Calculated properties

Q: What does transition-state theory on r2SCAN+rVV10 give for the reaction Ru(chd)(CO)3 → C9H7O3Ru* + H* (by C-H scission; Ru(chd)(CO)3 = tricarbonyl(1,3-cyclohexadiene)ruthenium) at a full inhibitor layer of pyridine (bound by pyridine → pyridine*; 2.5 per nm²) on clean Ru(0001) surface (1.57 nm² cell, gas at 10 Pa) (remark: not checked against measurements; the inhibitors move aside, over an unknown barrier; with estimated vibrations)?
A: The log10 of the frequency factor for reaction of the adsorbed molecule in s⁻¹ at 250 °C is 10.2 and the common logarithm of the forward reaction rate coefficient (per second, from the adsorbed state) at 250 °C is -4.6.

Task: estimate the transition-state theory on r2SCAN+rVV10 result for the reaction Ru(dmbd)(CO)3 → Ru(CO)3* + dmbd* (Ru(dmbd)(CO)3 = tricarbonyl(2,3-dimethylbutadiene)ruthenium) at a full inhibitor layer of butanethiol (bound by BuSH → C4H9S* + ½ H2; 5.6 per nm²), less one molecule per cell, on TiN (100), bare (1.78 nm² cell, gas at 10 Pa) (remark: not checked against measurements; from a constrained structure, not a true saddle; its electronic state is in doubt; the inhibitors move aside, over an unknown barrier; the reference layer relaxed to a lower form; with estimated vibrations).
Answer: log10 of the frequency factor for reaction of the adsorbed molecule in s⁻¹ at 250 °C 11.1 and common logarithm of the forward reaction rate coefficient (per second, from the adsorbed state) at 250 °C -34.2

Q: What does transition-state theory on r2SCAN+rVV10 give for the reaction O-H* + Ru(tmm)(CO)3 → O-Ru(CO)3(tmm·H)* (Ru(tmm)(CO)3 = tricarbonyl(trimethylenemethane)ruthenium) at a full inhibitor layer of aniline (bound by aniline + OH* → C6H6N* + H2O; 4.2 per nm²) on amorphous HfO2 with 6.7 OH per nm² (1.19 nm² cell, gas at 10 Pa) (remark: not checked against measurements; from a constrained structure, not a true saddle; one patch of a glass that a learned potential made; with estimated vibrations)?
A: The log10 of the frequency factor for reaction of the adsorbed molecule in s⁻¹ at 250 °C is 11.9 and the common logarithm of the forward reaction rate coefficient (per second, from the adsorbed state) at 250 °C is -31.7.

Task: estimate the transition-state theory on r2SCAN+rVV10 result for the reaction [C4H10O3P]H* + Ru(EtCp)2 → [C4H10O3P]Ru(EtCp)* + EtCpH (Ru(EtCp)2 = bis(ethylcyclopentadienyl)ruthenium) at a full inhibitor layer of butylphosphonic acid (bound by BuPO3H2 → PC4H10O3* + ½ H2; 5.4 per nm²) on clean W(110) surface (1.48 nm² cell, gas at 10 Pa) (remark: not checked against measurements; from a constrained structure, not a true saddle; with estimated vibrations).
Answer: log10 of the frequency factor for reaction of the adsorbed molecule in s⁻¹ at 250 °C 12.6 and common logarithm of the forward reaction rate coefficient (per second, from the adsorbed state) at 250 °C -54.2

Q: What does transition-state theory on r2SCAN+rVV10 give for the reaction O-H* + Ru(EtCp)(dmpd) → O-Ru(dmpd)* + EtCpH (Ru(EtCp)(dmpd) = (2,4-dimethylpentadienyl)(ethylcyclopentadienyl)ruthenium) on methyl-terminated amorphous SiO2 with residual OH (2.8 Si-CH3 and 1.4 OH per nm²), a model of SiOCH (1.45 nm² cell, gas at 10 Pa) (remark: this method missed its lab check on sticking probabilities; one patch of a glass that a learned potential made; the slab may have a lower form; with estimated vibrations)?
A: The log10 of the frequency factor for reaction of the adsorbed molecule in s⁻¹ at 250 °C is 13.0 and the common logarithm of the forward reaction rate coefficient (per second, from the adsorbed state) at 250 °C is -4.2.

Task: estimate the transition-state theory on r2SCAN+rVV10 result for the reaction Hf(NMe2)4 → Hf(NMe2)3* + NMe2* (Hf(NMe2)4 = tetrakis(dimethylamido)hafnium) at a full inhibitor layer of pyridine (bound by pyridine → C5H4N* + ½ H2; 4.7 per nm²) on bare Cu(111) (1.48 nm² cell, gas at 10 Pa) (remark: not checked against measurements; from a constrained structure, not a true saddle; the inhibitors move aside, over an unknown barrier; with estimated vibrations).
Answer: log10 of the frequency factor for reaction of the adsorbed molecule in s⁻¹ at 250 °C 9.9 and common logarithm of the forward reaction rate coefficient (per second, from the adsorbed state) at 250 °C -31.4

Task: estimate the transition-state theory on r2SCAN+rVV10 result for the reaction [C5H7O2]* + Ti(NMe2)4 → NMe2* + [C5H7O2]Ti(NMe2)3 (Ti(NMe2)4 = tetrakis(dimethylamido)titanium) at a full inhibitor layer of acetylacetone (enol) (bound by Hacac + NH2* → C5H7O2* + NH3; 3.4 per nm²), less one molecule per cell, on a-Si3N4 with 4.3 NH2/nm² and 4.3 NH/nm² (1.16 nm² cell, gas at 10 Pa) (remark: not checked against measurements; from a constrained structure, not a true saddle; its edge-sharing tetrahedra may be unusually reactive; one patch of a glass that a learned potential made; the slab has a lower form; with estimated vibrations).
Answer: log10 of the frequency factor for reaction of the adsorbed molecule in s⁻¹ at 250 °C 13.1 and common logarithm of the forward reaction rate coefficient (per second, from the adsorbed state) at 250 °C -24.7

Q: What does transition-state theory on r2SCAN+rVV10 give for the reaction MoCl5 → MoCl5* (between the inhibitors) at a full inhibitor layer of pivalic acid (bound by tBuCOOH → C5H9O* + O* + ½ H2; 2.6 per nm²) on clean Mo(110) surface (1.54 nm² cell, gas at 10 Pa) (remark: not checked against measurements; from a constrained structure, not a true saddle; the adsorbed precursor is ionized, so this holds only at about one per cell; the top may be a constrained point on the way into the layer; with estimated vibrations)?
A: The log10 of the frequency factor for reaction of the adsorbed molecule in s⁻¹ at 400 °C is 12.4 and the common logarithm of the forward reaction rate coefficient (per second, from the adsorbed state) at 400 °C is 10.5.

Task: estimate the transition-state theory on r2SCAN+rVV10 result for the reaction [C6H5N]H* + Hf(NMe2)4 → [C6H5N]Hf(NMe2)3* + HNMe2 (Hf(NMe2)4 = tetrakis(dimethylamido)hafnium) at a full inhibitor layer of aniline (bound by aniline + OH* → C6H6N* + H2O; 2.7 per nm²) on a-TiO2 with an OH site density of 4.1 sites/nm² (1.46 nm² cell, gas at 10 Pa) (remark: not checked against measurements; one patch of a glass that a learned potential made; with estimated vibrations).
Answer: log10 of the frequency factor for reaction of the adsorbed molecule in s⁻¹ at 250 °C 13.1 and common logarithm of the forward reaction rate coefficient (per second, from the adsorbed state) at 250 °C -4.3

Q: What does transition-state theory on r2SCAN+rVV10 give for the reaction O-H* + MoCl5 → O-MoCl4* + HCl at a full inhibitor layer of aniline (bound by aniline + OH* → C6H6N* + H2O; 4.5 per nm²), less one molecule per cell, on a-Al2O3 with an OH site density of 7.2 sites/nm² (1.11 nm² cell, gas at 10 Pa) (remark: not checked against measurements; a surface atom is drawn up, over an unknown barrier; an unconfirmed saddle; one patch of a glass that a learned potential made; the slab has a lower form; with estimated vibrations)?
A: The log10 of the frequency factor for reaction of the adsorbed molecule in s⁻¹ at 400 °C is 10.3 and the common logarithm of the forward reaction rate coefficient (per second, from the adsorbed state) at 400 °C is -3.7.

Q: What does transition-state theory on r2SCAN+rVV10 give for the reaction [C6H17N2Si]* + Ru(EtCp)2 → EtCp* + [C6H17N2Si]Ru(EtCp)* (Ru(EtCp)2 = bis(ethylcyclopentadienyl)ruthenium) at a full inhibitor layer of bis(dimethylamino)dimethylsilane (bound by SiMe2(NMe2)2 → SiC6H17N2* + ½ H2; 0.7 per nm²) on clean Co(0001) surface (1.47 nm² cell, gas at 10 Pa) (remark: not checked against measurements; from a constrained structure, not a true saddle; with estimated vibrations)?
A: The log10 of the frequency factor for reaction of the adsorbed molecule in s⁻¹ at 250 °C is 13.1 and the common logarithm of the forward reaction rate coefficient (per second, from the adsorbed state) at 250 °C is -5.9.